Calculated properties

Calculations on aniline adsorbed on bare amorphous HfO<sub>2</sub> substrate (1.19 nm² supercell) with r2SCAN+rVV10 (remark: one patch of a glass that a learned potential made) yield a minimum N(molecule)–Hf(surface) distance of 2.35 Å, a minimum H(molecule)–O(surface) distance of 2.26 Å, a percentage elongation of the most stretched N-C bond of the adsorbate of 4 % and a Q<sub>Bader</sub>(adsorbate) of 0.09 e.